Computed values

the aqueous cleavage of the Ge-H bond of Ge(GeH3)(OH)2-H (a cluster model of germanium) by water, 3 further explicit waters, in pure water, associative path
functional: LC-ωPBE-D3(BJ)/SMD//B3LYP-D4
remark: this method missed its lab check; the change with temperature is unreliable; ωB97M-V's barriers for Ge and SiGe are far above those from measured etch rates
common logarithm of the transition-state theory (TST) rate per bond per second in pure water at 80 °C: -10.9
common logarithm of the transition-state theory (TST) rate per bond per second in pure water at 160 °C: -8.2

a-Si<sub>3</sub>N<sub>4</sub> with an areal density of 4.3 per nm² for NH<sub>2</sub> and 4.3 per nm² for NH, reaction N-H* + SiMe2(nBu)(NMe2) → N-SiMe2(nBu)* + HNMe2 (SiMe2(nBu)(NMe2) = butyl(dimethylamino)dimethylsilane), lateral cell area 2.33 nm², under 10 Pa of gas
functional: transition-state theory on rev-vdW-DF2//r2SCAN+rVV10
remark: this method missed its lab check on sticking probabilities; its edge-sharing tetrahedra may be unusually reactive; one patch of a glass that a learned potential made; the slab has a lower form
log10 of the site-normalized net reaction rate in s⁻¹ at 150 °C, with competing channels neglected: -11.5
log10 of the site-normalized net reaction rate in s⁻¹ at 250 °C, with competing channels neglected: -10.0
log10 of the site-normalized net reaction rate in s⁻¹ at 350 °C, with competing channels neglected: -9.0
log10 of the site-normalized net reaction rate in s⁻¹ at 450 °C, with competing channels neglected: -8.3

gas-phase dissociative electron attachment e⁻ + GeF(dmamp) → Ge(dmamp) + F⁻, dmamp: 1-dimethylamino-2-methyl-2-propoxo
functional: PBE0-D3(BJ)//ωB97X-D3(BJ)
remark: not checked against measurements
thermodynamic threshold energy at 0 K: 2.32 eV

amorphous In-Ga mixed oxide with a molar In-to-Ga ratio of 1:1, Ga atom (bonded to 4 O; 2.37 Å from the defect) at interstitial H (charge +1; as a hydroxyl; nearest metals Ga at 2.4 Å, In at 2.7 Å, Ga at 2.8 Å, In at 2.9 Å and In at 3.1 Å)
functional: DFT-r2SCAN
remark: not checked against measurements; a learned potential made the glass; includes a lasting rearrangement of the glass; without the cell's charged background, about 0.2 eV higher per unit of positive charge; with the core hole its sign may differ
Ga 1s BE shift (initial state only) vs. mean Ga BE of the defect-free film: 0.23 eV
initial-state contribution to the Ga 1s binding energy shift, referenced to the same atom with no defect present: 0.12 eV

the gas-phase dissociative ionization e⁻ + FeI(CO)3 → FeI(CO)2 + CO⁺ + 2 e⁻
functional: ωB97M-V//ωB97X-D3(BJ)
remark: not checked against measurements; a ground state's spin is unsure
thermodynamic threshold energy at 0 K: 14.81 eV

Gd/Sc co-doped o-HfO<sub>2</sub> (nonpolar Pbcn, 3.12 cation% Gd, 3.12 cation% Sc, 1.56% of O sites vacant for charge compensation), cell and ions relaxed to zero stress, single Hf<sub>30</sub>GdScO<sub>63</sub> SQS cell
functional: r2SCAN+rVV10
remark: not checked against measurements; 4f levels left out
theoretical band gap (counting any defect levels): 3.96 eV

reaction MoF6(g) + B2H6(g) → Mo(s) + 2 BF3(g) + 3 H2(g)
functional: rev-vdW-DF2
remark: this method missed its lab check, putting depositions too far uphill
ΔE<sub>el</sub> for the reaction: -4.82 eV
free energy change of the reaction at 200 °C, 1 bar of each gas: -6.89 eV
free energy change of the reaction at 300 °C, 1 bar of each gas: -7.26 eV
free energy change of the reaction at 400 °C, 1 bar of each gas: -7.63 eV

amorphous phase of In-Ga-Zn-O with 2:1:2 cation stoichiometry, In atom (neighbours O at 2.06, 2.16, 2.17, 2.26, 2.32 and 2.55 Å; nearest metal Zn at 3.23 Å; 5.55 Å from the defect) at an O vacancy (charge +1; the missing O was bonded to 1 In, 1 Ga and 1 Zn; nearest metals In at 2.1 Å, Zn at 2.2 Å, Ga at 2.5 Å, Zn at 3.4 Å and Zn at 3.5 Å)
functional: LAK on r2SCAN geometries
remark: not checked against measurements; a learned potential made the glass; it may ionize in a larger cell; the isotropic part lacks core polarization; this form is never the stable one in HSE06
¹¹⁵In Fermi contact hyperfine coupling: 91.0 MHz
A<sub>min</sub>(¹¹⁵In) (hyperfine principal value of smallest magnitude): 89.0 MHz
second-strongest principal hyperfine coupling to the indium-115 nucleus: 89.0 MHz
principal hyperfine parameter A<sub>ii</sub> of ¹¹⁵In (largest in magnitude): 94.0 MHz

Al(110) slab, initially bare, with I surface coverage of 1.1 atoms per square nanometre, removal of one surface atom as AlI(g), 0.90 nm² surface cell
functional: rev-vdW-DF2//r2SCAN+rVV10
remark: not checked against measurements; an upper bound
ΔE<sub>rem</sub> (minimum over sites found, any ligands supplied by the surface): 2.21 eV

otherwise clean Ge(001)-2×1 in which the first atom's dimer partner is one B atom, reaction H* + H* → H2(g) (recombinative desorption) at neighbouring atoms of two dimers in one row (Ge-H and Ge-H), 2.56 nm² surface cell
functional: HSE06-D3(BJ)//r2SCAN+rVV10
remark: not checked against measurements
E<sub>rxn</sub> to fully separated products: 1.08 eV
ΔE(ads. products), pre-desorption reaction energy: 1.01 eV
E<sub>des</sub> of the gaseous product: 0.06 eV

alpha-quartz SiO<sub>2</sub>, substitutional As on the Si site complexed with substitutional Mg on the Si site (As<sub>Si</sub>–Mg<sub>Si</sub>), q = 0, S = 1/2, approximately C1 symmetry
functional: PBEsol on HSE06 geometries
remark: HSE06, which gave the structure, may spread the hole too far
N↑ − N↓ summed over all As atoms: 0.00 electrons
N↑ − N↓ summed over all Mg atoms: -0.01 electrons
N↑ − N↓ summed over all O atoms: 1.00 electrons
N↑ − N↓ summed over all Si atoms: 0.01 electrons

ζ-Nb<sub>2</sub>O<sub>5</sub>, substitutional Mg on the Nb site (Mg<sub>Nb</sub>)
functional: DFT-r2SCAN
shortest Mg–O separation, defect charge -1: 1.94 Å
displacement of Mg from the lattice site in charge state -1: 0.18 Å
shortest Mg–O separation, defect charge -3: 1.98 Å
displacement of Mg from the lattice site in charge state -3: 0.13 Å

Si0.5Ge0.5(100)-(2×1), with one H on each dimer atom, C atom (in CH3; bonded to 3 H, and to Si of the surface) of reacted AlMe3 (split into C2H6Al (on Ge) and CH3 (on Si)), coverage 0.82 per nm²
functional: r2SCAN ΔSCF on r2SCAN+rVV10 geometries
remark: not checked against measurements; one random arrangement of the alloy; other products may be lower
ΔE<sub>B</sub>(C 1s) relative to gaseous Me3Al (reference C bound to 3 H and Al): -0.62 eV
initial-state C 1s binding-energy shift vs. C bound to 3 H and Al in gas-phase trimethylaluminum: 1.33 eV
final-state (screening) part of the C 1s shift (relative to C bonded to 3 H and Al in gaseous AlMe3): -1.95 eV

the aqueous cleavage of the Si-O bond of Si(NH2)3-OSiH3 (a cluster model of silicon oxynitride) by water, 3 further explicit waters, in pure water, associative path
functional: r2SCAN-D4/SMD//B3LYP-D4
remark: this method missed its lab check
reactant-complex free energy at 25 °C, referenced to the free reactants: 5.9 kJ/mol
free energy of TS1 (Si–O formation with H transfer) relative to the isolated reactants at 25 °C: 56.0 kJ/mol
Gibbs energy change from the separated reactants to the first intermediate (adduct) at 25 °C: 56.4 kJ/mol
free energy of intermediate 2 (an adduct) with respect to the isolated reactants at 25 °C: -19.0 kJ/mol
free energy of the H-transfer transition state TS3 relative to the isolated reactants at 25 °C: -4.0 kJ/mol
ΔG(separated reactants → adduct IM3) at 25 °C: -19.7 kJ/mol

dimerized Si(100)-(2×1), θ(H) = 1 ML, one H on every dimer atom, reaction Si-H* + MoCl5 → Si-Cl* + MoHCl4 (ligand's swap with surface hydrogen), 1.18 nm² surface cell
functional: r2SCAN+rVV10
TS distance between the Si and Cl atoms that become bonded: 2.42 Å
TS distance between the Mo and H atoms that become bonded: 1.82 Å
transition-state interatomic distance of the Si–H bond broken in the reaction: 1.70 Å
transition-state interatomic distance of the Mo–Cl bond broken in the reaction: 2.50 Å
lower bound on the imaginary mode frequency at the first-order saddle point: 57 cm^-1

clean W(110) surface, N atom (bonded to 2 C and Si, and to W of the surface) of intact adsorbed SiMe3(NMe2), adsorbed at a surface density of 0.88 × 10¹⁴ per cm²
functional: RPBE ΔSCF on r2SCAN+rVV10 geometries
remark: its lab check passed, but had no case like this
E<sub>B</sub>(N 1s) (E<sub>F</sub> = 0, calibrated to one experimental line): 399.62 eV

amorphous In-Zn oxide (In:Zn = 2:1), O atom (bonded to 1 In and 3 Zn; 3.47 Å from the defect) at interstitial H (charge -1; as a hydroxyl; nearest metals Zn at 2.2 Å, In at 2.6 Å, Zn at 2.9 Å, In at 3.1 Å and In at 3.1 Å)
functional: HSE06 on r2SCAN geometries
remark: such values missed their lab check; a learned potential made the glass; the structure isn't a minimum in HSE06; it may ionize in a larger cell; metals trap two of the electrons, and in HSE06 such forms are almost never as stable as charge +1; includes a lasting rearrangement of the glass
¹⁷O quadrupole coupling constant (C_Q): -1.22 MHz

Be–Cr pair (neutral atoms, isolated), lowest-energy state found, separate α and β spatial orbitals
functional: scalar-relativistic ωB97M-V
remark: unlike r2SCAN's
difference between the numbers of majority- and minority-spin electrons at 0.125 Å: 2
difference between the numbers of majority- and minority-spin electrons at 0.15 Å: 2
difference between the numbers of majority- and minority-spin electrons at 0.2 Å: 2
difference between the numbers of majority- and minority-spin electrons at 0.25 Å: 2
difference between the numbers of majority- and minority-spin electrons at 0.3 Å: 2
difference between the numbers of majority- and minority-spin electrons at 0.4 Å: 2

acetylacetonate detachment step on Al–Rh-terminated RhAl(110) (Al(N(CH<sub>3</sub>)<sub>2</sub>)2(acac)* → Al(N(CH<sub>3</sub>)<sub>2</sub>)2* + acac*), acac: acetylacetonate
functional: RPBE//rev-vdW-DF2
remark: the saddle has no imaginary mode on a rigid slab; the barrier may be too low, as DFT didn't follow the whole path; a much lower path may exist
E<sub>TS</sub> − E(gas-phase reactant): 1.86 eV

amorphous InGaZnO4, Ga atom (bonded to 5 O; 3.59 Å from the defect) at an O vacancy holding one H (charge +1; as H on metal; the missing O was bonded to 3 In and 1 Zn; nearest metals In at 2.1 Å, In at 2.3 Å, In at 2.4 Å, Zn at 2.4 Å and Zn at 3.0 Å)
functional: HSE06 on r2SCAN geometries
remark: such values missed their lab check; a learned potential made the glass
NQCC C_Q for Ga-71: -20.2 MHz

aqueous-phase reaction between H<sub>2</sub>O and GeH(GeH<sub>3</sub>)(SiH<sub>3</sub>)<sub>2</sub> forming GeH(OH)(GeH<sub>3</sub>)(SiH<sub>3</sub>) and SiH<sub>4</sub>, solutes in molecular (undissociated) form, 1 M in pure water, implicit solvation only
functional: PBE0-D3(BJ)/SMD//B3LYP-D4
remark: checked against only a few measurements
reaction Gibbs energy Δ<sub>r</sub>G at 25 °C: 18.7 kJ/mol

Σ35 (513)[11-2] symmetric tilt grain boundary in fcc Au
functional: DFT-r2SCAN
remark: not checked against measurements
W<sub>sep</sub> (to plain, relaxed crystal faces): 1.78 J m-2
bulk cleavage energy on the grain boundary planes: 2.18 J m-2

Ir_3 on TiN(111):F, with F in all sites of the next N layer, lowest-energy configuration found, surface reaction allowed
functional: DFT-PBEsol
remark: the same calculation in r2SCAN+rVV10 missed its lab check; it reacts with the surface, and a lower structure may well be missing; an idealized termination
binding energy per atom relative to isolated adatoms (positive = bound): 0.49 eV
energy per atom relative to the bulk metal: 2.47 eV
cluster binding energy per atom with respect to atoms in vacuum (> 0 if bound): 5.91 eV

beta-Ga2O3 in C2/m, Te on O's site, on the O site with 3 Ga neighbours at a mean 1.91 Å, net spin 1 μB at charge +3 and 0 μB at charge +2
functional: DD-r2SCAN
remark: one charge is never the lowest (negative U); the host also self-traps holes; such barriers missed their lab check, and real ones can be far lower
hole capture barrier E<sub>b</sub> (classical, CCD, initial charge state q = +2): 0.27 eV
Marcus barrier height for hole trapping at the defect with charge +2: 0.19 eV